Calculated properties

Ag3Au5Ti4 [Imm2, no. 44] by r2SCAN meta-GGA → mean nearest-neighbour (NN) distance of gold for a coordination number of 12 2.928 angstrom
Ag4AuMg2Pd5 [Cm, no. 8] by r2SCAN meta-GGA → mean nearest-neighbour (NN) distance of gold for a coordination number of 12 2.843 angstrom, mean nearest-neighbour (NN) distance of silver for a coordination number of 12 2.837 angstrom
AuCuPd6V [Cm, no. 8] by DFT (PBEsol) → mean nearest-neighbour (NN) distance of gold for a coordination number of 12 2.747 angstrom, mean nearest-neighbour (NN) distance of copper for a coordination number of 12 2.687 angstrom